Compound; Space group; System; Functional; Strain energy [meV/atom]; Axial stress under uniaxial loading (tensile positive) [GPa]
CdZn2S3; P3m1; ε_[11-20] = -1.5%, uniaxial; CHGNet 0.3.0 (machine-learned potential); 0.706; -0.733
HgSiNP; P3m1; ε_[11-20] = +0.75%, uniaxial; rSCAN; 0.383; 0.965